Crystal	System	Method	Remark	Lattice thermal conductivity at 300 K with defect scattering from force-constant changes only (defect mass neglected) [W/m-K]
β-SiC	F interstitial defect, charge +1, no free-carrier scattering, 1e20 defects/cm³	r2SCAN + T-matrix and Boltzmann transport	this method missed its lab check on dopants that give free carriers; the defect's scattering is probably a little low; may not be converged in the phonon mesh; rough, as an atom is too loosely held to be harmonic	321